DFT results

Sn3PbSe2Te2 (Fmm2, no. 42); r2SCAN; crystal density: 6.458 g/cm^3; avg. NN distance r_NN: 2.959 angstrom; unit-cell edge length a: 8.766 angstrom; lattice constant b: 12.48 angstrom; lattice parameter c: 9.178 angstrom; average bond length from Pb to its 6 closest atoms: 3.174 angstrom
SnSi2GeSe8 (C2, no. 5); HSE06; crystal density: 4.218 g/cm^3; avg. NN distance r_NN: 2.307 angstrom; unit-cell edge length a: 8.537 angstrom; lattice constant b: 9.491 angstrom; lattice parameter c: 8.544 angstrom; lattice angle β of the conventional cell: 90.03 deg
Rb2SrZn2Se3S (Cm, no. 8); r2SCAN; crystal density: 4.163 g/cm^3; avg. NN distance r_NN: 2.727 angstrom; unit-cell edge length a: 16.16 angstrom; lattice constant b: 4.198 angstrom; lattice parameter c: 8.335 angstrom; lattice angle β of the conventional cell: 111.8 deg
RhIrPt2 (F222, no. 22); r2SCAN; crystal density: 19.49 g/cm^3; avg. NN distance r_NN: 2.739 angstrom; average bond length from Pt to its 12 closest atoms: 2.743 angstrom; average bond length from Ir to its 12 closest atoms: 2.743 angstrom
MgPt2AlGa (Fmm2, no. 42); r2SCAN; crystal density: 10.21 g/cm^3; avg. NN distance r_NN: 2.578 angstrom; lattice constant b: 8.617 angstrom; average bond length from Ga to its 4 closest atoms: 2.579 angstrom; average bond length from Al to its 4 closest atoms: 2.592 angstrom
Mo3WO12 (Cm, no. 8); r²SCAN+rVV10; crystal density: 5.612 g/cm^3; avg. NN distance r_NN: 1.767 angstrom; unit-cell edge length a: 7.732 angstrom; lattice constant b: 7.406 angstrom; lattice parameter c: 7.203 angstrom; lattice angle β of the conventional cell: 107.8 deg
Ca3Zn3Cd (Imm2); r2SCAN; crystal density: 4.016 g/cm^3; avg. NN distance r_NN: 2.861 angstrom; unit-cell edge length a: 3.971 angstrom; lattice constant b: 4.489 angstrom; lattice parameter c: 19.89 angstrom; average bond length from Zn to its 2 closest atoms: 2.630 angstrom
Al2GaPN2 (C2, no. 5); r2SCAN; crystal density: 4.449 g/cm^3; avg. NN distance r_NN: 2.058 angstrom; average bond length from P to its 6 closest atoms: 2.428 angstrom; average bond length from N to its 6 closest atoms: 2.185 angstrom
Al3GaPAs2Sb (P1, no. 1); HSE06; crystal density: 3.975 g/cm^3; avg. NN distance r_NN: 2.444 angstrom; unit-cell edge length a: 5.745 angstrom; lattice constant b: 5.745 angstrom; lattice parameter c: 7.027 angstrom; average bond length from Ga to its 4 closest atoms: 2.491 angstrom
Y3Pd3Si2Ge (P-62m); r2SCAN; crystal density: 7.005 g/cm^3; avg. NN distance r_NN: 2.719 angstrom; unit-cell edge length a: 6.838 angstrom; lattice parameter c: 4.184 angstrom; average bond length from Pd to its 12 closest atoms: 2.979 angstrom
Sc8Sn2Se3S3 (C2/m, no. 12); r2SCAN; crystal density: 4.672 g/cm^3; avg. NN distance r_NN: 2.703 angstrom; unit-cell edge length a: 10.96 angstrom; lattice constant b: 11.00 angstrom; lattice parameter c: 7.691 angstrom; lattice angle β of the conventional cell: 134.5 deg
Au2CuAgIn4Te8 (Amm2, no. 38); r2SCAN; crystal density: 6.491 g/cm^3; avg. NN distance r_NN: 2.717 angstrom; unit-cell edge length a: 9.024 angstrom; lattice constant b: 9.040 angstrom; lattice parameter c: 12.83 angstrom; average bond length from Cu to its 4 closest atoms: 2.596 angstrom